DFT results

Calculations on a (100) slab of Cu$_2$MgSiSe$_4$ (No. 121) (8.5 Å thick) with r²SCAN (remark: doubtful: the cells may differ in a second way, such as a distortion that only some of them made, so their differences needn't come from the stated change) yield a CBM depth below vacuum of 4.36 eV.

Calculations on a (010) slab of PdNbSi (No. 62) (7.5 Å thick) with optB88-vdW (remark: doubtful: it includes the strain energy of another functional's geometry) yield an E$_{surf}$ of 2.41 J m⁻².

Calculations on Gd on the Ta site in M'-TaYO$_4$ (1 out of 4) with TASK yield a net spin magnetisation per cell of 5 μ_B and a highest spin magnetic moment among all atomic sites of 6.705 μ_B.

Calculations on Sn$_2$Ni$_4$Sr$_4$Si$_5$Ge (No. 8) with SevenNet-0 (machine-learned potential) yield a formation enthalpy of -0.53 eV per atom.